At the PBEsol (partly with r2SCAN force constants) + T-matrix level, interstitial H in BN in F-43m (charge +1) (remark: not checked against measurements; the defect's scattering is probably a little low; a weak resonance can come from the cell's size; from a small supercell, whose images affect the defect strongly; rough, as an atom is too loosely held to be harmonic) shows a phonon frequency at the scattering resonance of 6.7 THz.
According to HSE, in-layer S_int in 2H-WS2 (free-standing monolayer, ε_xx = ε_yy = −2%) (remark: the same atoms are lower as another defect; such values missed their lab check) has a transition level ε(+/2+) measured from the VBM of -0.23 eV, a transition level ε(+/2+) measured down from the CBM of 2.78 eV, an ε(+2/+1) vs. vacuum of -6.26 eV, a transition level ε(0/+) measured from the VBM of 0.54 eV, a transition level ε(0/+) measured down from the CBM of 2.02 eV and an ε(+1/0) vs. vacuum of -5.50 eV.
According to r2SCAN+rVV10 on rescaled r2SCAN geometries, vacancy-trapped carbon in Pd in No. 225 (C coordination: 5 Pd, vacancy E_f included, reference state: C (diamond)) (remark: not checked against measurements; run without spin, though r2SCAN would give the crystal moments; a site further from the vacancy may bind it more) has a solution energy without ZPE correction of 1.72 eV.
At the ωB97M-V/SMD//B3LYP-D4 level, the aqueous oxidation of the Si-Si bond of Si(OH)F-Si on an edge of a ten-atom cage cut from silicon and capped with H, as on a (100) face (a cluster model of silicon) by peracetic acid (stepwise oxidation mechanism, 3 additional explicit waters, etchant concentration 1 mol/L) (remark: this method missed its lab check; the change with temperature is unreliable) shows a Gibbs free energy barrier at 80 °C (largest rise from the reactants or any preceding minimum) of 79.4 kJ/mol and a per-bond log10 TST rate (rate in s⁻¹) for 1 M etchant at T = 80 °C of 1.1.